Computed values

Task: estimate the PBEsol ΔSCF on r2SCAN+rVV10 geometries result for a surface Ti atom (bonded to 5 O, and to O of the adsorbate; 1.6 Å below the adsorbate-free surface's top heavy atom; Ti-O 1.69 to 2.60 Å, Ti-adsorbate O 2.02 Å) beside the adsorbed product of the step OH* + MeSO3H → O3SMe* + H2O on OH-terminated anatase TiO2(001) (4.7 terminal OH nm⁻²) (at a coverage of 0.78/nm²) (remark: its lab check passed, but had no case like this; the real surface's full reconstruction is left out; its calibration, in a metal, may not carry over; the product may have lower forms; less sure for a transition metal in a compound).
Answer: binding energy E_b of the titanium 2p3/2 level with respect to the vacuum level of the surface without adsorbates (calibrated to one measured line) 462.73 eV

Task: estimate the r2SCAN ΔSCF on r2SCAN+rVV10 geometries result for a surface Ti atom (bonded to H and 5 N; 0.1 Å above the adsorbate-free surface's top heavy atom) beside the adsorbed product of the step SiH4 → SiH3* + H* on pristine TiN(100) (at a coverage of 0.86/nm²) (remark: its lab check passed, but had no case like this; the program warned about the relaxation's electronic state; its calibration, in a metal, may not carry over; the product may have lower forms).
Answer: Ti 2p3/2 core-level binding energy relative to E_F (calibrated against one experimental peak) 455.01 eV